Calculated properties

* B20 manganese monosilicide, (001) face, 9.0 Å film: LDA density of states within about 0.2 eV of the Fermi level 0.558 states/eV per atom, spin polarisation near the Fermi level -31.90 %, largest spin moment on one atom 3.042 μB
* TiTa3Mo4 [Cmm2, no. 35], Hf(Mo) (site 4 of 4), 6.25% Hf: WC density of states within about 0.4 eV of the Fermi level 0.913 states/eV per atom
* Ag3Al4 [C2/m]: MACE-MPA-0 (machine-learned potential) lowest optical phonon at the zone centre (negative if imaginary) 76.62 cm⁻¹
* zinc-blende GaAs [F-43m], (110) surface, 14.2 Å film: PBE+D3(BJ) calculated band gap 0.72 eV; vs experimental value: bulk GaAs (cubic, F-43m): band gap = 1.4 eV (298 K)
* CoPdNi [I4mm, no. 107]: PBE density of states within about 0.2 eV of the Fermi level 1.041 states/eV per atom, mean Fermi velocity 3.161 10⁵ m/s, spin polarisation near the Fermi level -69.18 %, largest spin moment on one atom 1.819 μB
* Si3C2Ge [I-4m2, no. 119]: LDA density of states within about 0.2 eV of the Fermi level 0.189 states/eV per atom
* Sc2Ni2In [P4/mbm, no. 127], (100) face, 10.6 Å film: r2SCAN (remark: doubtful) density of states within about 0.2 eV of the Fermi level 0.588 states/eV per atom
* TiSSe [P3m1, no. 156], nanosheet, 3 layers: PBE+D3(BJ) mean distance to the nearest neighbour 2.451 Å, height between the outermost atoms 14.55 Å, mean spacing of the layers 5.776 Å
* InGaBi2 [P4_2/nmc, no. 137], (001) face, 4.9 Å film: PBE calculated band gap 0.00 eV
* hexagonal LiO [P63/mmc], (11-20) surface, 7.9 Å film: PBE ionization energy 4.54 eV
* Mo3GeSi5 [Fmm2], As substituting for Si (next to 3 Ge, 5 Mo and 2 Si), 1 in 15: PBEsol substitution energy 0.97 eV
* GeSi5N8 [Pm], neutral N interstitial, 28-atom cell: PBE net spin moment of the cell 1 μB
* SnSi2C3 [P3m1], neutral C-on-Si antisite (site 2 of 2), 24-atom cell, from the pure elements: MS2 (remark: doubtful: it includes the strain energy of another functional's geometry) formation energy 5.11 eV
* Ti3TaNbRu5 [Pm]: LDA (remark: doubtful: it includes the strain energy of another functional's geometry) energy of mixing from Ti3Nb2Ru5 and Ti3Ta2Ru5 in the P2/m structure 0.226 meV/atom
* SiGe [P3m1, no. 156]: LDA (remark: doubtful: it includes the strain energy of another functional's geometry) formation energy 0.03 eV/atom
* Li2HOI [Pnma], (001) surface, 9.7 Å film: PW91 calculated band gap 3.79 eV
* InGa5N6 [R3, no. 146]: PBEsol volume 12.0 Å³/atom
* IrCu2 [P-3m1], under -1.5% of biaxial strain in the (0001) plane ({111} on the underlying cubic axes): PW91 density of states within about 0.4 eV of the Fermi level 0.668 states/eV per atom
* CdMgZn2O4 [Amm2, no. 38]: GW (G₀W₀@PBE) calculated band gap 1.67 eV
* SrCdSnH2 [P3m1, no. 156]: PBEsol calculated band gap 0.00 eV
* GaAl5As6 [Pmm2, no. 25], Si(As) (site 2 of 4), 1 in 12: PBEsol substitution energy 1.80 eV
* MnP-type CrP [Pnma], (100) surface, 7.9 Å film: PET-OMat-S (machine-learned potential) surface energy 2.49 J/m2
* InGa [Pm-3m], (110) surface, 10.0 Å film: LDA density of states within about 0.2 eV of the Fermi level 0.458 states/eV per atom
* alpha-Ga2O3 [R-3c], (0001) surface, 6.7 Å film: revPBE electron affinity 3.78 eV; vs experimental value: Ga2O3 (C2/m): electron affinity = 4 eV
* In2ScGaO6 [R3, no. 146]: r2SCAN formation energy -2.37 eV/atom
* AgCuBr2 [R3m, no. 160], Hg(Ag), 1 in 7: PBE substitution energy 0.23 eV
* NbRu2Al [Fm-3m], neutral Nb-on-Ru antisite, 32-atom cell, from the pure elements: SCAN (remark: doubtful: it includes the strain energy of another functional's geometry) formation energy 2.77 eV
* MoWN2 [P3m1, no. 156]: r2SCAN density of states within about 0.4 eV of the Fermi level 0.361 states/eV per atom
* h-scandium nitride [P6_3/mmc, no. 194], C(N), 1 in 16: r2SCAN substitution energy 4.43 eV
* LiNiP [P4/nmm, no. 129], (100) face, 3.7 Å film: PBE mean distance to the nearest neighbour 2.246 Å, distance between the film's outermost nuclei 1.934 Å, shortest distance between two atoms 2.137 Å
* Sr4Zr3TiO12 [Im-3m, no. 229]: PBE calculated band gap 2.72 eV
* PbCl2-type ytterbium dihydride: HSE06 (remark: 4f levels left out) calculated band gap 3.77 eV